[r²SCAN+rVV10] Ge₃S₂Te₄ (No. 156), -1% biaxial strain parallel to (0001): lattice strain perpendicular to the (0001) planes = 0.740 %
[DFT-r2SCAN] In₇NAs₆ (No. 160), -1.6% biaxial strain parallel to (0001): lattice strain perpendicular to the (0001) planes = 0.962 %
[DFT-HSE06] GeSi₂ (No. 164), -1.2% biaxial strain parallel to (0001): lattice strain perpendicular to the (0001) planes = 0.388 %
[r²SCAN+rVV10] hexagonal Ge2Bi2Te5 (P-3m1), -0.8% biaxial strain in the (0001) plane: lattice strain perpendicular to the (0001) planes = 0.787 %